DFT results

NbNiRuZn in F-43m was studied in DFT (r2SCAN), where its 450 nm reflectance equals 56 %, its 550 nm reflectance equals 56 %, its 633 nm reflectance equals 56 % and its 650 nm reflectance equals 57 %.
YAg(SeO4)2 in R-3 was studied in DFT (r2SCAN), where its elastic stiffness C15 equals -0.3 GPa.